{"compound": "a-HfO2 (6.7 OH/nm²)", "system": "reaction O-[C3H9Si]* + InMe3 → O-InMe2* + [C3H9Si]Me (InMe3 = trimethylindium) at a full inhibitor layer of (dimethylamino)trimethylsilane (bound by SiMe3(NMe2) + H* → SiC3H9* + C2H7N; 2.5 per nm²), less one molecule per cell,, 1.19 nm² slab cell, gas phase at 10 Pa", "method": "transition-state theory on r2SCAN+rVV10", "remark": "not checked against measurements; one patch of a glass that a learned potential made; with estimated vibrations", "log10 of the net turnover frequency in s⁻¹ at 150 °C, neglecting competing reactions": -17.0, "log10 of the net turnover frequency in s⁻¹ at 250 °C, neglecting competing reactions": -14.3, "log10 of the net turnover frequency in s⁻¹ at 350 °C, neglecting competing reactions": -12.4}